α-Al2O3, complex formed by Ge substituting for Al and Ga substituting for Al, charge 0, spin 1/2, about C3 symmetry, nucleus: Al with 6 O at 1.84 to 1.98 Å, 3.59 Å from the atom with the most spin, mean of 3 alike by r2SCAN on HSE06 geometries (remark: this charge is never the stable one; the isotropic part lacks core polarization) -> isotropic ²⁷Al HFCC 6.78 MHz, ²⁷Al dipolar hyperfine coupling b (A∥ = a_iso + 2b) 0.59 MHz
wurtzite AlN (space group P63mc), Zr on Al's site next to a vacancy of N, charge +1, spin 1/2, about Cs symmetry, nucleus: Al with 3 N at 1.86 to 1.90 Å, 3.04 Å from the atom with the most spin, mean of 2 alike by r2SCAN on HSE06 geometries (remark: the isotropic part lacks core polarization) -> isotropic ²⁷Al HFCC 6.72 MHz, ²⁷Al dipolar hyperfine coupling b (A∥ = a_iso + 2b) 3.90 MHz